Calculated properties

r2SCAN+rVV10//rev-vdW-DF2 gives the reaction Zr(cyclo[C(CH2)CHCHCHCH])* → Zr* + cyclo[C(CH2)CHCHCHCH]* on Si-terminated ZrSi2(021) (axes c < a < b) (remark: the same calculation in rev-vdW-DF2 missed its lab check; a much lower path may exist) a forward activation barrier from the adsorbed reactant of 2.57 eV.

DD-PBE0 on HSE06 geometries gives a complex of a substitutional Bi impurity and a substitutional Te impurity (BiSi–TeSi) in elemental silicon (charge 0, spin 1/2, about C3v symmetry, nucleus: Te with 3 Si at 2.57 to 2.58 Å and 1 Bi at 3.21 Å, part of the defect, 2.57 Å from the atom with the most spin) (remark: probably depends on the cell's size) a site spin magnetisation (Voronoi-cell integration) of 0.031 electrons.